First-principles data

1. 3C-SiC [F-43m], interstitial Si, 3C polytype, charge +3, Td symmetry: RPBE at r²SCAN's lattice mean Si–C distance (defect Si to 4 C neighbours) 1.836 Å